Simulation summary

compound & symmetry & system & method & remark & activation energy of diffusion at a fixed vacancy concentration [eV] \\
\hline
titanium carbide & Fm-3m & vacancy-mediated migration of Hf, Ti-site substitutional–vacancy pair, vacancy also on the Ti site & RPBE on r²SCAN geometries & the same calculation in r2SCAN missed its lab check; a lower path may be missing & 5.70 \\
Al$_3$Ni$_2$ & P-3m1 & vacancy-mediated migration of Rh, Ni-site substitutional–vacancy pair, vacancy also on the Ni site & optB86b-vdW on r²SCAN geometries & the same calculation in r2SCAN missed its lab check & 2.56 \\
RuTi & Pm-3m & K migration by the vacancy mechanism, on Ru's site, paired with a vacancy of Ru & PBEsol on r²SCAN geometries & the same calculation in r2SCAN missed its lab check & 3.50 \\
RhAl & Pm-3m & La migration by the vacancy mechanism, on Rh's site, paired with a vacancy of Rh & PBEsol on r²SCAN geometries & the same calculation in r2SCAN missed its lab check; may not be converged with the cell's size; an upper bound & 2.73 \\